[optB88-vdW] AuIn2 in P4/mmm (remark: doubtful): mean Fermi speed = 9.908 10⁵ m/s